First-principles data

tetragonal TiCu$_{2}$Al (space group #99), neutral Ti monovacancy (site 3 of 3), 48 atoms per supercell by r2SCAN meta-GGA → mean outward NN displacement Δr around the defect -0.086 Å, greatest distance moved by any host atom 0.256 Å